Q: What does rev-vdW-DF2 give for the sublimation Ti2(OiPr)6Cl2(s) → Ti2(OiPr)6Cl2(g) (P43212 molecular crystal, primitive cell of 4 formula units) (remark: this method missed its lab check on differences between like compounds)?
A: The zero-point energy change on sublimation is -1.6 kJ mol⁻¹.

Task: estimate the rev-vdW-DF2 result for solid Y(hfac)3(C4H6N2)2 (C4H6N2 has SMILES Cn1ccnc1) (hypothetical molecular crystal isostructural with the Dy analogue, space group C2/c, 2 f.u. per primitive cell, ordered approximation to a disordered crystal) (remark: this method missed its lab check on differences between like compounds).
Answer: zero-point energy change on sublimation -6.8 kJ mol⁻¹

Task: estimate the rev-vdW-DF2 result for the sublimation Cd2(C12H28NP2Se2)2(Me)2(s) → Cd2(C12H28NP2Se2)2(Me)2(g) (C12H28NP2Se2 has SMILES CC(C)P(=[Se])(N=P([Se-])(C(C)C)C(C)C)C(C)C) (molecular crystal in the P1̄ structure, primitive cell of 1 formula unit) (remark: this method missed its lab check on differences between like compounds).
Answer: zero-point energy change on sublimation -3.9 kJ mol⁻¹

Q: What does rev-vdW-DF2 give for solid Mg(C2H12B2N)2(thf) (C2H12B2N has SMILES [BH3-][N+]([BH3-])(C)C) (molecular crystal, space group Cc, 2 formula units per primitive cell) (remark: this method missed its lab check on differences between like compounds)?
A: The zero-point energy change on sublimation is -2.9 kJ mol⁻¹.

Q: What does rev-vdW-DF2 give for the sublimation CdBr2(s) → CdBr2(g) (layered structure, space group R-3m, 1 formula unit per primitive cell) (remark: this method missed its lab check on differences between like compounds; the volume may be wrong, to judge by measurements)?
A: The zero-point energy change on sublimation is -1.5 kJ mol⁻¹.

Q: What does rev-vdW-DF2 give for the sublimation 1/2 Bi2(Et)4(s) → BiC4H10(g) (molecular solid, space group: P21/c, formula units per primitive cell: 2) (remark: this method missed its lab check on differences between like compounds)?
A: The zero-point energy change on sublimation is -3.3 kJ mol⁻¹.

Q: What does rev-vdW-DF2 give for the sublimation 1/2 Hf2(C6H15NSi)2(NMe2)4(s) → HfC10H27N3Si(g) (C6H15NSi has SMILES CC[Si]([N-2])(CC)CC) (molecular crystal, SG P21/c, 2 f.u./primitive cell, hypothetical packing modeled on the Ti analog) (remark: this method missed its lab check on differences between like compounds)?
A: The zero-point energy change on sublimation is -1.7 kJ mol⁻¹.